compound	space group	method	remark	hole mass (harmonic mean over directions) [m_e]
ScInN2	P2/m	r2SCAN	doubtful	0.617
ordered CdSi₀.₅Ge₀.₅O₃	R3̄	PBE	-	1.935
ordered Li₃LaCSe₀.₅S₀.₅	Cm	AM05	doubtful	1.187
SiGe5N8	I-4	LDA	doubtful	1.399